FePd₁₃ [C2/m], (110) face
functional: r2SCAN
surface formation energy: 1.52 J m-2

Ag₅MgBeAl₅Te₁₂ [C2], (001) face
functional: r2SCAN
surface formation energy: 0.31 J m-2

CsSc2S3 [P-3m1], (0001) surface
functional: r2SCAN+rVV10
surface formation energy: 0.49 J m-2

Cd₁₅PbGe₈Si₈P₃₂ [P-4], (110) face
functional: r2SCAN
surface formation energy: 0.70 J m-2